Formula; Space group; Case; Functional; Remark; Result
AuAg4Ga; Amm2; V_Au^× defect, simulation box of 36 atoms; r²SCAN; -; "mean outward shift of the defect site's first shell of neighbours -0.043 Å; largest shift of a host atom 0.059 Å"
Mg14MnGa; P-6m2; V_Mg^× defect (next to 10 Mg and 2 Mn), simulation box of 48 atoms; r²SCAN; -; "mean outward shift of the defect site's first shell of neighbours -0.031 Å; largest shift of a host atom 0.085 Å"
Mg3YZn3; P6_3/m; V_Y^× defect, simulation box of 28 atoms; r²SCAN; -; "mean outward shift of the defect site's first shell of neighbours -0.273 Å; largest shift of a host atom 0.407 Å"
GdAlO3 (gadolinium aluminate); Imma; V_Al^× defect, simulation box of 40 atoms; GGA-PBEsol; -; "mean outward shift of the defect site's first shell of neighbours 0.101 Å; largest shift of a host atom 0.196 Å"
YSc2Cu; Cmcm; Sc_Y^× defect, simulation box of 32 atoms; r²SCAN; doubtful: the result may have an error that comes from the set-up or the analysis; mean outward shift of the defect site's first shell of neighbours -0.095 Å
Mg9In2Sn; P4/mmm; V_Mg^× defect (site 4 of 4), simulation box of 24 atoms; r²SCAN; -; "mean outward shift of the defect site's first shell of neighbours -0.038 Å; largest shift of a host atom 0.141 Å"
In2GaAl3Sb6; P-4m2; V_In^× defect, simulation box of 24 atoms; r²SCAN; -; "mean outward shift of the defect site's first shell of neighbours -0.205 Å; largest shift of a host atom 0.226 Å"
PtPdGe4; R-3m; Pd_Pt^× defect, simulation box of 24 atoms; r²SCAN; -; "mean outward shift of the defect site's first shell of neighbours -0.006 Å; largest shift of a host atom 0.006 Å"
Cd2HgZn3Se6; Cm; V_Se^× defect (next to 2 Cd and 2 Zn), simulation box of 36 atoms; HSE06; -; "mean outward shift of the defect site's first shell of neighbours -0.090 Å; largest shift of a host atom 0.755 Å"
Mg9LaY2; C2/m; V_Mg^× defect (site 1 of 3), simulation box of 36 atoms; r²SCAN; -; "mean outward shift of the defect site's first shell of neighbours -0.092 Å; largest shift of a host atom 0.103 Å"
K2PdF4 (potassium tetrafluoropalladate(II)); P4/mmm; V_F^× defect, simulation box of 28 atoms; r²SCAN; -; "mean outward shift of the defect site's first shell of neighbours -0.096 Å; largest shift of a host atom 0.146 Å"
Ga3Al4P7; R3; V_P^× defect (next to 2 Al and 2 Ga), simulation box of 28 atoms; HSE06; -; "mean outward shift of the defect site's first shell of neighbours -0.174 Å; largest shift of a host atom 0.298 Å"
Ti2Ir6B; P4/mmm; V_Ir^× defect (13-fold site), simulation box of 36 atoms; r²SCAN; -; "mean outward shift of the defect site's first shell of neighbours -0.914 Å; largest shift of a host atom 0.914 Å"
ZrTi4VN6; P1; v_Ti^× defect (site 3 of 4), simulation box of 36 atoms; r²SCAN; -; "mean outward shift of the defect site's first shell of neighbours 0.069 Å; largest shift of a host atom 0.148 Å"
Y8ZnP3Te4; R-3m; V_Te^× defect (site 1 of 2), simulation box of 32 atoms; r²SCAN; -; "mean outward shift of the defect site's first shell of neighbours -0.042 Å; largest shift of a host atom 0.065 Å"
ordered In0.25Ga0.75P; P-4m2; P_In^× defect, simulation box of 32 atoms; HSE06; -; "mean outward shift of the defect site's first shell of neighbours -0.078 Å; largest shift of a host atom 0.080 Å"